crystal & system & method & Ga 4p character of the added electron's orbital in the dissociated anion [%] & square root of the mean-square radius of the fragmented anion's excess-electron orbital [Å] \\
\hline
gaseous GaCl(OH2) & name: aquachlorogallium & ωB97M-V//ωB97X-D3(BJ) & 91 & 2.5 \\